compound, system, functional, remark, reacting N-H distance at the transition state [angstrom], reacting O-H distance at the transition state [angstrom], reacting Hf-O distance at the transition state [angstrom]
amorphous HfO2 with 6.7 OH per nm², "reaction Hf(NEtMe)4 → HfC12H32N4(H)* (in which the surface's O-H bond parts, with what it took from the surface in brackets; Hf(NEtMe)4 = tetrakis(ethylmethylamido)hafnium) at a full inhibitor layer of bis(dimethylamino)dimethylsilane (bound by SiMe2(NMe2)2 + H* → SiC4H12N* + C2H7N; 1.7 per nm²), less one molecule per cell,, 1.19 nm² cell", r2SCAN+rVV10, one patch of a glass that a learned potential made, 1.30, 1.21, 4.20